SrMgTi2N4 in P4mm by RPA@r²SCAN => formation enthalpy -1.22 eV/atom
Nb3Te2 in No. 139, +1.5% uniaxial strain along [110] by r²SCAN+D3(BJ) => cell length a 3.510 Å, c-axis length 18.16 Å, density 7.927 g cm⁻³, ⟨d_NN⟩ 2.866 Å, min. Nb–1NN distance 2.862 Å, longest Nb–neighbour distance in the first coordination sphere 3.015 Å
GaNi5Se2 in No. 139, -1% biaxial strain in the (001) plane by rVV10 => V/N 15.0 A^3/atom
TiRu2Al5 in Cm by HSE12s => computed band gap 0.00 eV
W2MoO6 in P-31m by PBEsol => V/N 10.8 A^3/atom
SnTiPb2O6 in No. 123 by r²SCAN (remark: doubtful) => average electron effective mass 0.77 m_e
Co6TiGe5 in No. 65 by HSEsol => computed band gap 0.00 eV
TaC in No. 189, -1% biaxial strain in the (10-10) plane by r²SCAN => D(E) averaged from about 0.2 eV below to about 0.2 eV above E_F 0.592 states/eV per atom, strain-induced change in total energy 2.009 meV/atom, average in-plane normal stress (+ tensile, − compressive) -2.439 GPa
WAlInO6 in No. 163 by PET-MAD-S 1.6 (machine-learned potential) => B_0 181 GPa
Cu3Co4 in No. 139, -1% uniaxial strain along [100] by PBEsol => D(E) averaged from about 0.2 eV below to about 0.2 eV above E_F 0.944 states/eV per atom, spin polarization near the Fermi level -64.03 %, maximum site-projected spin moment 1.544 Bohr magnetons, strain-induced change in total energy 0.745 meV/atom, σ_uniaxial (tensile > 0) -1.904 GPa
C4H12F4O2S2Sn2 in No. 2, at 4.5 GPa by rVV10 => directional harmonic mean hole mass ⟨1/m_h*⟩⁻¹ 3.240 m_e
ZrW2Se4Te2 in P3m1 by rVV10 => D(E) averaged from about 0.2 eV below to about 0.2 eV above E_F 0.417 states/eV per atom
CO2 phase III, at 2 GPa by HSE06+D3 (remark: doubtful: two programs disagree under rVV10) => volumetric strain -15.09 %
RhCo7 in Fm-3m, +4.5% biaxial strain in the (001) plane by WC => V/N 11.4 A^3/atom
Sc6AsN5 in No. 157, -0.5% biaxial strain in the (0001) plane by HSE06 => computed band gap 2.75 eV
GeMoSe3Te in No. 6, on the lattice of SnMoSe3Te by SOGGA11 => D(E) averaged from about 0.2 eV below to about 0.2 eV above E_F 0.407 states/eV per atom